Formula	Space group	System	Method	Remark	Result
Ru	Fm-3m, no. 225	(111) CTB, 2% biaxial compressive strain in the plane	r²SCAN	not checked against measurements	planar fault energy -177 mJ/m²
ScAl3	Pm-3m, no. 221	W_Al at the (111) APB, fault vector 1/2[1-10]	r2SCAN (VASP)	-	relaxation volume far from the fault 1.7 Å^3
one Al atom on unsupported 1H-MoS2 monolayer at 6% biaxial tensile strain with a closest pair of S vacancies split between the two faces	-	-	RPBE on r2SCAN+rVV10 geometries	not checked against measurements; leaving the opening costs more	cross-layer diffusion barrier starting at the landing site 1.06 eV; through-plane migration barrier across the sheet from the deepest site 1.14 eV
wurtzite AlN with Y on 16.7% of the cation sites	-	stress-free, one quasi-random Al40Y8N48 cell	DFT-LDA	not checked against measurements	cell parameter a 3.206 Å; unit-cell parameter c 5.030 Å
β-Si3N4(0001) functionalized with NH2 at 6.0/nm² and NH at 6.0/nm²	-	band of the rock of CH3 bonded to N (the 2nd highest in wavenumber of 4 such; one mode per cell) at the reacting site after the step N-H* + SiMe3(NMe2) → N-SiMe2(NMe2)* + CH4, supercell cross-section 1.5 nm²	r2SCAN+rVV10	not checked against measurements; the product may have lower forms	infrared intensity per cell for polarization perpendicular to the surface 1.9 km/mol
α-cristobalite SiO2(101) with 4.9 single silanols per nm²	-	reaction O-Zr(NMe2)3* + H2O → O-Zr(NMe2)2(OH)* + HNMe2 (co-reactant's ligand exchange; following O-H* + Zr(NMe2)4 → O-Zr(NMe2)3* + HNMe2; the grafted Zr is bonded to one O and one OH of the surface), 1.63 nm² cell	r2SCAN+rVV10	other bonds change too; the starting surface has a lower form	Bader charge on the reacting Zr atom in the transition state 2.53 e; Bader charge on the reacting N atom in the transition state -1.25 e
diamond cubic Si	Fd-3m, no. 227	Te-vacancy complex, charge -1, spin 1/2, about Cs symmetry, nucleus: Si with 3 Si at 2.36 to 2.40 Å, with the most spin, mean of 2 alike	HSE	the isotropic part lacks core polarization	²⁹Si Fermi contact term -349 MHz; ²⁹Si dipolar hyperfine coupling T (A∥ = a_iso + 2T) -23.7 MHz
amorphous phase of InGaZnO4 (3 K/ps quench)	-	O atom (bonded to 1 In and 3 Ga; 3.10 Å from the defect) at an O vacancy (charge 0; the missing O was bonded to 3 In and 1 Zn; nearest metals In at 1.4 Å, In at 2.0 Å, In at 2.7 Å, Zn at 2.7 Å and Ga at 3.1 Å)	r²SCAN	not checked against measurements; a learned potential made the glass; it may ionize in a larger cell; with the core hole its sign may differ	O 1s BE shift (initial state only) vs. mean O BE of the defect-free film 0.30 eV; initial-state oxygen 1s core-electron binding energy minus that of the same atom without the defect 0.00 eV
bare monoclinic HfO2(001)	-	F atom (in F5W; bonded to W; one of 2 alike) of reacted WF6 (split into F5OW (with O from the slab, on Hf) and F (on Hf)), coverage 0.95 per nm²	r2SCAN ΔSCF on r2SCAN+rVV10 geometries	not checked against measurements; the surface is metastable, as it has a lower form; other products may be lower	initial-state F 1s chemical shift referenced to W-bonded F in the free WF6 molecule 0.17 eV
bare Ir(111)	-	ordered monolayer of the thiol C18H38S (R-SH → RS* + ½ H2, R = octadecyl), 3.93 molecules per nm², 1 per cell	optB88-vdW on rev-vdW-DF2 geometries	not checked against measurements; noisy by about 0.05 eV	work function Φ of the uncoated substrate 5.77 eV
*SiH2Cl → *SiHCl + *H on TaSi2(10-12) (Si-terminated)	-	-	harmonic transition-state theory on optB88-vdW//rev-vdW-DF2	the same calculation in rev-vdW-DF2 missed its lab check on barriers; further bonds break past the saddle	log10(k1/s⁻¹), forward step, T = 200 °C 13.0; log10(k1/s⁻¹), forward step, T = 300 °C 13.1; log10(k1/s⁻¹), forward step, T = 400 °C 13.1; 300 °C reverse rate constant per site at unit coverages, log10(k/s⁻¹) 10.3
bare Co(0001)	-	surface Co atom (bonded to 9 Co, and to C of the adsorbate; 0.1 Å above the adsorbate-free surface's top heavy atom; one of 5 alike) beside the adsorbed product of the step Ru(dmbd)(CO)3 → Ru(dmbd)(CO)2* + CO* (dmbd = 2,3-dimethylbutadiene), coverage 1.19 per nm²	PBEsol ΔSCF on r2SCAN+rVV10 geometries	its lab check passed, but had no case like this; the product may have lower forms; about the mean of a spin-split line	ΔBE(Co 2p3/2) vs. the substrate peak -0.12 eV
bare TiSi2(001) in the C54 phase	-	tricarbonyl(trimethylenemethane)ruthenium adsorbed on a full inhibitor layer of trimethoxy(propyl)silane (bound by Si(nPr)(OMe)3 → SiC5H13O2* + CH3O*; 1.3 per nm²), less one molecule per cell,, simulation cell cross-section 1.57 nm²	optB88-vdW//r2SCAN+rVV10	not checked against measurements; the slab has a lower form	non-dissociative adsorption energy (negative if bound) -3.17 eV
decomposition of adsorbed AlH(N(CH3)3) into adsorbed Al(N(CH3)3) and an adsorbed H atom on Ni(111)	-	-	rev-vdW-DF2	this method puts whole depositions too far uphill	reaction energy E_rxn, non-interacting separate adsorbates -0.28 eV
a-InZnO (In:Zn = 1:5)	-	O atom (bonded to 4 Zn; 2.89 Å from the defect) at interstitial H (charge +1; as a hydroxyl; nearest metals Zn at 2.4 Å, Zn at 2.5 Å, Zn at 2.5 Å, Zn at 2.6 Å and Zn at 2.7 Å)	LAK on r2SCAN geometries	such values missed their lab check; a learned potential made the glass; includes a lasting rearrangement of the glass	C_Q (e²qQ/h) of ¹⁷O -2.05 MHz
Pb + Bi system (two neutral atoms in free space)	-	lowest state found, impact parameter b = 0, vs. Ecm	scalar-relativistic r2SCAN	not checked against measurements; lacks spin-orbit coupling, which matters here	internuclear separation at closest approach for E = 1 eV 2.167 Å; internuclear separation at closest approach for E = 3 eV 2.064 Å; internuclear separation at closest approach for E = 10 eV 1.868 Å; internuclear separation at closest approach for E = 30 eV 1.631 Å; internuclear separation at closest approach for E = 100 eV 1.347 Å
magnesium and zirconium co-doped AlN, hexagonal BN-like polymorph with planarity enforced, 12.5% and 12.5% of cation sites respectively	-	zero pressure, one Al36Mg6Zr6N48 SQS	r2SCAN+rVV10	-	effective coordination number of aluminum 4.5; d_mean(Al), bond length 1.956 Å; effective coordination number of zirconium 4.7; d_mean(Zr), bond length 2.095 Å; effective coordination number of magnesium 4.8; d_mean(Mg), bond length 2.098 Å
gas-phase reaction CoCp(CO)2 + Si(CH3)(OSiH3)3 → Co(CH3)(CO)2 + Si(OSiH3)3(cyclo[CHCHCHCHCH])	-	second reactant: a molecular model of a methyl; surface modeled: a low-k organosilicate	PBE0-D3(BJ)//ωB97X-D3(BJ)	not checked against measurements	enthalpy of reaction at 298 K 209.2 kJ mol⁻¹
rs-Al0.67Sc0.33N with 12.5 cation% Gd	-	zero pressure, one Al26Sc16Gd6N48 SQS	r2SCAN+rVV10	the same calculation in HSE06 missed its lab check; 4f levels left out	calculated bandgap (counting any defect levels) 1.26 eV
amorphous-phase Ga2O3	-	O atom (bonded to 3 Ga; 3.01 Å from the defect) at an O vacancy holding one H (charge -1; as H on metal; the missing O was bonded to 3 Ga; nearest metals Ga at 1.3 Å, Ga at 1.8 Å, Ga at 2.5 Å, Ga at 3.0 Å and Ga at 3.1 Å)	r²SCAN	such values missed their lab check; a learned potential made the glass; metals trap two of the electrons, and in HSE06 such forms are almost never as stable as charge +1	C_Q (e²qQ/h) of ¹⁷O 5.65 MHz; ηQ 0.67
amorphous In-Ga-Zn-O (In:Ga:Zn = 3:1:2)	-	O atom (bonded to 1 In, 1 Ga and 1 Zn; to 2 In, 1 Ga and 1 Zn without the defect; 3.43 Å from the defect) at an O vacancy holding one H (charge -1; as H on metal; the missing O was bonded to 3 In; nearest metals In at 1.5 Å, In at 2.2 Å, Ga at 2.5 Å, In at 2.7 Å and In at 3.5 Å)	LAK on r2SCAN geometries	such values missed their lab check; a learned potential made the glass; it may ionize in a larger cell; metals trap two of the electrons, and in HSE06 such forms are almost never as stable as charge +1; includes a lasting rearrangement of the glass	C_Q (e²qQ/h) of ¹⁷O 5.08 MHz
Si2H6 adsorbed on a free sheet of graphene	-	coverage 0.77 per nm², intact	rev-vdW-DF2//r2SCAN+rVV10	not checked against measurements	E_ads (negative for stable adsorption) -0.29 eV
Al–Gd co-doped polar o-phase ZrO2 (Pca2_1) with Al on 3.12% and Gd on 3.12% of cation sites, compensated by vacancies on 1.56% of O sites	-	zero stress, single Zr30AlGdO63 SQS, single domain, axis 1 ∥ long axis, axis 3 ∥ P (fluorite reference)	GGA-PBEsol	not checked against measurements	elastic tensor component C11 322 GPa; elastic tensor component C22 362 GPa; elastic tensor component C33 358 GPa; elastic tensor component C23 124 GPa; elastic tensor component C13 102 GPa; elastic tensor component C12 131 GPa
initially clean anatase TiO2(101) after adsorption of 0.9 HF/nm²	-	reaction HF(g) → HF(surface, split or whole), 1.16 nm^2 surface supercell	RPBE//r2SCAN+rVV10	not checked against measurements	integral reaction energy at this coverage, averaged from zero coverage -0.70 eV
gaseous InH2(SMe)⁻	-	doublet, anion of: dihydrido(methanethiolato)indium	ωB97X-D3(BJ)	-	In–H interatomic distance (central atom to ligand) 1.779 Å; distance between In and S 2.501 Å; ∠H–In–H 114 deg; minimum H-In-S angle 104 deg; largest angle subtended at In by H and S 106 deg
wurtzite AlN with 33.3% Ca and 16.7% Ta on the cation sublattice	-	0 GPa, Al24Ca16Ta8N48 quasirandom supercell, single configuration, one polar domain	DFT-LDA	not checked against measurements	piezoelectric coefficient e31 -0.42 C/m²; piezoelectric coefficient e15 -0.26 C/m²; substrate-clamped piezoelectric coefficient (e31,f) -3.20 C/m²
reaction of adsorbed H2O with adsorbed I to give adsorbed HI and adsorbed OH on Al-terminated γ-TiAl(110)	-	-	rev-vdW-DF2	this method missed its lab check; a lower minimum lies just before the saddle	Ea relative to separately adsorbed reactants 0.57 eV
SiMe3(OMe) adsorbed on bare Mo(110)	-	coverage 0.89 × 10¹⁴ cm⁻², molecular state	vdW-DF2	the same calculation in r2SCAN+rVV10 missed its lab check	E_ads (negative for stable adsorption) -0.54 eV
CH3CH(CH3)NH2 on Al-terminated θ-CuAl2(001)	-	-	RPBE//rev-vdW-DF2	the same calculation in rev-vdW-DF2 missed its lab check	adsorption energy (negative values indicate binding) -0.53 eV; formation energy referenced to gas-phase CH4, NH3 and H2 2.03 eV
gaseous ZrClI	-	name: chloroiodozirconium	ωB97M-V//ωB97X-D3(BJ)	not checked against measurements; a ground state's spin is unsure	adiabatic EA 1.66 eV
a-GaZnO (Ga:Zn = 2:1)	-	Zn atom (with a share of the trapped electrons; neighbours O at 1.94 and 2.04 Å; nearest metal Zn at 2.33 Å; 2.61 Å from the defect) at interstitial H (charge -1; as a hydroxyl; nearest metals Zn at 2.4 Å, Zn at 2.5 Å, Zn at 2.6 Å, Zn at 2.8 Å and Ga at 2.8 Å)	r²SCAN	a learned potential made the glass; metals trap two of the electrons, and in HSE06 such forms are almost never as stable as charge +1; includes a lasting rearrangement of the glass	excess s-electron population in the atomic sphere over that of the same atom in the absence of the defect 0.13
gas-phase dissociative electron attachment e⁻ + RuCpCl → RuCl⁻ + Cp	-	-	r2SCAN-D4//ωB97X-D3(BJ)	not checked against measurements	minimum energy thermochemically required for the reaction at 0 K 2.94 eV